DFT results

Within r2SCAN+rVV10, a C atom (bonded to 3 H and Al) of intact adsorbed AlMeCl2 on bare Si(100) in the p(2×2) buckled-dimer reconstruction (surface concentration Γ = 0.85 nm⁻²) (remark: at best metastable, as a reacted form is lower) is found to have an internuclear distance of the carbon-hydrogen bond of 1.09 Å, an internuclear distance of the carbon-aluminum bond of 1.93 Å and a vertical offset Δz from the highest non-H atom of the pre-adsorption surface of 3.7 Å.

A C atom (bonded to H, C and S, and to W of the surface; one of 2 alike) of intact adsorbed thiophene on bare W(110) (coverage 0.88 per nm²) was studied in r2SCAN+rVV10 (remark: at best metastable, as a reacted form is lower), where its internuclear distance of the carbon-hydrogen bond equals 1.08 Å, its length of the C–C bond equals 1.48 Å, its internuclear distance of the carbon-sulfur bond equals 1.81 Å, its adsorbate–surface C–W bond length equals 2.16 Å and its vertical offset Δz from the highest non-H atom of the pre-adsorption surface equals 2.2 Å.

Within r2SCAN+rVV10, a C atom (bonded to 3 H and N; one of 8 alike) of intact adsorbed Ti(NMe2)4 on bare CoSi2(111), ending in a Si-Co-Si trilayer (coverage 0.91 per nm²) is found to have an internuclear distance of the carbon-hydrogen bond of 1.09 Å, an internuclear distance of the carbon-nitrogen bond of 1.48 Å and a vertical offset Δz from the highest non-H atom of the pre-adsorption surface of 2.5 Å.

Within r2SCAN+rVV10, a C atom (bonded to 3 H and C; one of 3 alike) of gaseous tris(methylcyclopentadienyl)scandium (Sc(MeCp)3) (in the isolated-molecule limit) is found to have an internuclear distance of the carbon-hydrogen bond of 1.09 Å and a length of the C–C bond of 1.49 Å.

A C atom (in CH3Zn; bonded to 3 H and Zn) of reacted ZnMe2 (split into CH3Zn (on Ir) and CH3 (on Ir)) on 0.25 ML O(fcc)/Ir(111)-(2×2) (surface concentration Γ = 0.98 nm⁻²) was studied in r2SCAN+rVV10 (remark: other products may be lower), where its internuclear distance of the carbon-hydrogen bond equals 1.09 Å, its internuclear distance of the carbon-zinc bond equals 1.93 Å and its vertical offset Δz from the highest non-H atom of the pre-adsorption surface equals 2.9 Å.

Within r2SCAN+rVV10, a C atom (bonded to H, N and 2 C; one of 2 alike) of gaseous diisopropylamine (HNiPr2) (in the isolated-molecule limit) is found to have an internuclear distance of the carbon-hydrogen bond of 1.10 Å, an internuclear distance of the carbon-nitrogen bond of 1.46 Å and a length of the C–C bond of 1.52 Å.

A C atom (in C12H15HfO; bonded to H, 2 C and Hf; one of 8 alike) of the adsorbed product of the step O-Hf(MeCp)2(OMe)* + H2O + H2O → O-Hf(MeCp)2(OH)* + MeOH + H2O (earlier: Hf(MeCp)2Me(OMe) binds at O-H and loses Me as CH4) on α-cristobalite SiO2(101) with 4.9 Q³ silanols/nm² (surface concentration Γ = 0.61 nm⁻²) was studied in r2SCAN+rVV10 (remark: the product may have lower forms), where its internuclear distance of the carbon-hydrogen bond equals 1.08 Å, its shortest C–C bond length equals 1.41 Å, its largest bond length d(C–C) equals 1.42 Å, its internuclear distance of the carbon-hafnium bond equals 2.51 Å and its vertical offset Δz from the highest non-H atom of the pre-adsorption surface equals 3.6 Å.

Within r2SCAN+rVV10, a C atom (bonded to 3 H and Pt; one of 3 alike) of intact adsorbed Pt(MeCp)Me3 on bare non-crystalline InGaZnO4 (surface concentration Γ = 0.86 nm⁻²) (remark: one small patch, and a learned potential made the glass) is found to have an internuclear distance of the carbon-hydrogen bond of 1.09 Å, an internuclear distance of the carbon-platinum bond of 2.05 Å and a vertical offset Δz from the highest non-H atom of the pre-adsorption surface of 3.7 Å.